Computed values

Si₃Sn (P3m1), (112̄0) surface, 8.0 Å slab, dangling bonds saturated with H / GGA-PBEsol / ionisation energy: 4.75 eV